compound; symmetry; theory; electron MFP at 300 K [nm]
SrIrAs; P2₁3; phonons alone in PBEsol, at 300 K; 9.0